DFT (r2SCAN) run on cubic Pb2ZnTeO6 (Fm-3m) finished: calculated band gap = 2.03 eV
DFT (r2SCAN) run on tetragonal Mg2SiS4 (I-4) finished: mass per unit volume = 2.18 g/cc, cohesive energy per atom = 4.08 eV/atom